Calculated properties

* Ti<sub>3</sub>AlO (space group Cmcm): WC (remark: doubtful: it includes the strain energy of another functional's geometry) formation energy -1.38 eV per atom
* InAl<sub>5</sub>P<sub>2</sub>As<sub>4</sub> (space group P1): HSE06 calculated widest DOS gap near the Fermi level E<sub>F</sub> 2.311 eV, calculated energy gap between occupied and unoccupied states 2.311 eV
* HfZr<sub>4</sub>C<sub>5</sub> (space group C2/m), Ti atom occupying a Zr lattice site (TiZr) (site 1 of 2), 1 of 12 replaced: r2SCAN+SOC density of states within about 0.4 eV of the Fermi energy 0.136 states/eV per atom
* FeCoPd<sub>2</sub> (space group I4/mmm): GGA-PBEsol polycrystalline P-wave velocity 5.652 km/s, transverse elastic wave velocity in the polycrystal 3.047 km/s, elastic-constant Debye temperature T<sub>D</sub> 431.1 K